First-principles data

[rev-vdW-DF2] F* on Ir(111) (remark: this method missed its lab check on binding energies): harmonic free energy of adsorption at 10 Pa (200 °C) = -2.65 eV, harmonic free energy of adsorption at 10 Pa (300 °C) = -2.44 eV, harmonic free energy of adsorption at 10 Pa (400 °C) = -2.24 eV
[rev-vdW-DF2//r2SCAN+rVV10] H₂O on hydroxylated bixbyite In₂O₃(111) with 3.4 bridging OH per nm², not dissociated, surface concentration 0.56E14 cm-2 (remark: not checked against measurements): adsorption energy (negative if bound) = -0.98 eV
[LDA] anatase polymorph of TiO₂ with 2 Y and 1 Mo incorporated substitutionally at Ti sites for every 8 formula units, energetically preferred among sampled configurations, mechanically free, P1 structure, axes a ≤ b of the anatase parent cell (remark: the same calculation in r2SCAN+rVV10 missed its lab check; the anatase cell is partly reconstructed; the cell is polar, so this may be a frozen ferroelectric's response): soft-mode frequency along a = 231 cm-1, soft-mode frequency along b = 56 cm-1, soft-mode frequency along c = 396 cm-1, soft-mode share of the ionic permittivity along a = 0.17, soft-mode share of the ionic permittivity along b = 0.38, soft-mode share of the ionic permittivity along c = 0.09
[r2SCAN+rVV10] clean (110) facet of W, ethanethiol adsorbed, cell footprint 1.13 nm²: molecular adsorption energy (negative if bound) = -2.02 eV
[harmonic transition-state theory on r2SCAN+rVV10//rev-vdW-DF2] *CHOH → *CH + *OH on the Si-terminated (112) facet of tetragonal-phase WSi₂ (remark: the same calculation in rev-vdW-DF2 missed its lab check on barriers; the surface itself rearranges): log10 of the forward rate constant in s⁻¹ (200 °C) = 7.2, log10 of the forward rate constant in s⁻¹ (300 °C) = 8.2, log10 of the forward rate constant in s⁻¹ (400 °C) = 8.8, log10 of the backward rate constant in s⁻¹ (300 °C, per site at unit coverages) = -10.8
[CCSD(T)//ωB97X-D3(BJ)] gas-phase silylation CoCp(CO)2 + SiH4 → Co(SiH3)(CO)2 + CpH (remark: not checked against measurements; a ground state's spin is unsure): reaction enthalpy at 298 K = 265.1 kJ/mol
[r²SCAN] hexagonal Ta₅N₆ (P6₃/mcm), substitutional Al impurity at the N site (remark: not checked against measurements; the ideal crystal is unstable in this method): solution energy (against bulk Al and N2) = 2.88 eV
[PBEsol (partly with r2SCAN force constants) + T-matrix and Boltzmann transport] wurtzite AlN (P6₃mc), substitutional In impurity at the Al site, neutral charge state, isotropic average (remark: the same calculation in r2SCAN missed its lab check): lattice thermal conductivity at 300 K (1e17 defects/cm³) = 311 W/(m K), lattice thermal conductivity at 300 K (1e18 defects/cm³) = 297 W/(m K), lattice thermal conductivity at 300 K (1e19 defects/cm³) = 241 W/(m K), lattice thermal conductivity at 300 K (1e20 defects/cm³) = 128 W/(m K), lattice thermal conductivity at 300 K (1e21 defects/cm³) = 39.0 W/(m K)
[optB88-vdW//r2SCAN+rVV10] bare Cu(111), (cyclopentadienyl)tris(dimethylamido)hafnium adsorbed on a full inhibitor layer of butylphosphonic acid (bound by BuPO3H2 → PC4H10O3* + ½ H2; 5.4 per nm²), less one molecule per cell,, 1.48 nm² cell (remark: not checked against measurements; the reference layer relaxed to a lower form): molecular adsorption energy (negative if bound) = -0.75 eV
[r²SCAN] a-In–Ga–Zn–O with cation ratio In:Ga:Zn = 2:2:1, Ga atom (bonded to 5 O; to 4 O without the defect; 2.66 Å from the defect) at interstitial H (charge -1; as a hydroxyl; nearest metals Zn at 2.3 Å, Zn at 2.4 Å, Ga at 2.7 Å, Zn at 2.7 Å and Ga at 2.7 Å) (remark: not checked against measurements; a learned potential made the glass; the structure isn't a minimum in HSE06; metals trap two of the electrons, and in HSE06 such forms are almost never as stable as charge +1; without the cell's charged background, about 0.2 eV higher per unit of positive charge; with the core hole its sign may differ): initial-state Ga 1s binding-energy shift (relative to its element's mean in the defect-free film) = -0.21 eV, initial-state Ga 1s binding-energy shift (relative to the same atom without the defect) = -0.29 eV
[RPBE//rev-vdW-DF2] Ni(PF₃)₄ on Al/Ni-terminated NiAl(110) with 4.9 preadsorbed Al(CH₃) per nm², 1.64 nm² of surface per periodic cell (remark: the same calculation in rev-vdW-DF2 missed its lab check on clean surfaces): adsorption energy (negative if bound) = 0.56 eV, change in adsorption energy from the clean surface (positive if weaker) = 0.38 eV
[HSE06] cubic BN (F4̄3m), substitutional C impurity at the B site, charge state +1: on-site force constant of C (in any direction) = 43.0 eV/Å²
[PBEsol] ZrO₂:Si (Pca2₁, Si on 6.25% of cation sites), (001) thin film, in-plane biaxial strain -3%, one Zr₃₀Si₂O₆₄ quasirandom supercell, homogeneous ferroelectric switching along the Pbcm path in which O²⁻ penetrates the cation planes (remark: not checked against measurements): switching barrier = 118.2 meV per formula unit, energy of the reversed state relative to the start, with the dopants left in place = 0.4 meV per formula unit, spontaneous polarization (half the charge switched along c) = 70.7 μC/cm²
[transition-state theory on HSE06-D3(BJ)//r2SCAN+rVV10] a-HfO₂ slab with 6.7 surface OH per nm², HfCl4 adsorbed on a full inhibitor layer of ethanol (bound by EtOH + OH* → C2H5O* + H2O; 5.9 per nm²), less one molecule per cell,, cell footprint 1.19 nm² (remark: not checked against measurements; it binds more strongly between the inhibitors; one patch of a glass that a learned potential made; rates may be too high at low temperature; with estimated vibrations): Arrhenius activation energy of molecular desorption (250 °C) = 0.70 eV, log10 of the rate constant of molecular desorption in s⁻¹ (150 °C) = 8.1, log10 of the rate constant of molecular desorption in s⁻¹ (250 °C) = 9.7, log10 of the rate constant of molecular desorption in s⁻¹ (350 °C) = 10.8
[transition-state theory on HSE06-D3(BJ)//r2SCAN+rVV10] buckled-dimer p(2×2) phase of the clean (100) face of germanium, reaction AsH3 → AsH2* + H*, surface cell area 1.28 nm², p = 10 Pa (remark: r2SCAN+rVV10 missed its lab check on sticking probabilities; a by-product's leaving isn't counted; a lower path may exist; the product can fall back, so it assumes a further step that takes 1 s): log10 of the net rate per site in s⁻¹, ignoring competing reactions (150 °C) = 4.5, log10 of the net rate per site in s⁻¹, ignoring competing reactions (250 °C) = 3.6, log10 of the net rate per site in s⁻¹, ignoring competing reactions (350 °C) = 1.3, log10 of the net rate per site in s⁻¹, ignoring competing reactions (450 °C) = -0.4
[r²SCAN] amorphous-phase InGaZnO₄, In atom (with a share of the trapped electrons; neighbours O at 2.18, 2.32 and 2.46 Å; nearest metal Zn at 3.08 Å; 2.35 Å from the defect) at an O vacancy holding two H (charge 0; as one H on metal and a hydroxyl; the missing O was bonded to 3 In; nearest metals In at 2.0 Å, In at 2.1 Å, In at 2.3 Å, Zn at 3.0 Å and Zn at 3.2 Å) (remark: such values missed their lab check, which had only other elements; a learned potential made the glass; it may ionize in a larger cell; includes a lasting rearrangement of the glass): quadrupole coupling C_Q of ¹¹⁵In = -300 MHz, field-gradient asymmetry η = 0.47
[a collision-limit estimate on CCSD(T)//PBE0-D3(BJ) with Lindemann falloff] gas-phase reaction ScCp3 → ScCp2 + Cp (remark: not checked against measurements): log10 of an upper bound on the rate constant in s⁻¹ (300 °C, in 100 Pa of N2) = -6.9
[r2SCAN+rVV10] wurtzite ZnO with Ca on 25% of the cation sites, stress-free, one quasi-random Zn36Ca12O48 cell, uniform polarization reversal through the layered hexagonal structure (remark: this method missed its lab check; real films switch at far lower fields): intrinsic coercive field from the path's steepest slope (forward) = 12.2 MV/cm, intrinsic coercive field from the path's steepest slope (backward) = 10.7 MV/cm
[r²SCAN] a-In-Ga-O (cation ratio In:Ga = 3:1), O atom (bonded to 1 In and 2 Ga; 2.87 Å from the defect) at interstitial H (charge -1; as H on metal; nearest metals In at 1.8 Å, In at 2.0 Å, Ga at 2.4 Å, In at 2.9 Å and In at 3.5 Å) (remark: such values missed their lab check; a learned potential made the glass; usually not the lowest form at this charge; includes a lasting rearrangement of the glass): quadrupole coupling C_Q of ¹⁷O = 4.37 MHz, field-gradient asymmetry η = 0.66
[CCSD(T)//ωB97X-D3(BJ)] gas-phase dissociative ionization e⁻ + TeH(NEtMe) → TeH⁺ + NEtMe + 2 e⁻ (remark: not checked against measurements): thermochemical threshold energy at 0 K = 10.69 eV
[DLPNO-CCSD(T)/CBS//B3LYP-D4 plus ωB97M-V/SMD solvation] the aqueous cleavage of the Si-O bond of Si(NH2)2(OH)-OSiH3 (a cluster model of silicon oxynitride) by water, 3 further explicit waters, in pure water, associative path (remark: this method missed its lab check; the change with temperature is unreliable; probably overstates the barrier, as another protonated group would leave first): log10 of the Eyring rate per bond in s⁻¹ (80 °C, in pure water) = 0.9, log10 of the Eyring rate per bond in s⁻¹ (160 °C, in pure water) = 1.5
[transition-state theory with Eckart tunneling on ωB97M-V//ωB97X-D3(BJ) (ωB97X-V for some structures)] gas-phase oxidative addition MoCp(CO)(NO) + SiH2Cl2 → Mo(SiH2Cl)CpCl(CO)(NO) (remark: this method missed its lab check on rates; overstated, as the saddle lies below the reactants; may be far slower at low pressure): log10 of the rate constant in cm³ molecule⁻¹ s⁻¹ (100 °C, high-pressure limit) = -9.6, log10 of the rate constant in cm³ molecule⁻¹ s⁻¹ (200 °C, high-pressure limit) = -9.7, log10 of the rate constant in cm³ molecule⁻¹ s⁻¹ (300 °C, high-pressure limit) = -10.5, log10 of the rate constant in cm³ molecule⁻¹ s⁻¹ (400 °C, high-pressure limit) = -11.2
[r²SCAN] wurtzite GaN (P6₃mc), F–Al complex (Fᵢ–Al_Ga), charge +1, Cs symmetry, local vibrational mode: the 3rd highest of 7, mainly a stretch of N-F (remark: may lie within the host's longitudinal optical band): harmonic wavenumber = 766 cm-1
[PBEsol] cubic TiN (Fm3̄m), close-packed B-type step (triangular microfacet) on the N-terminated (111) surface, for the 4-coordinate N atom (2.53 Å bond cutoff), (332) vicinal model, 13.8 Å terrace width, non-reconstructed one-layer step, energetically preferred edge termination in PBEsol halfway between the chemical potential limits, 3-coordinate N as its lowest-coordinated atom, nitrogen deficiency of 0.67 atoms per edge repeat referenced to crystal and terraces: outward displacement from the bulk site (normal to the vicinal surface) = -0.17 Å, mean change in its bond lengths from the bulk = -4.3 %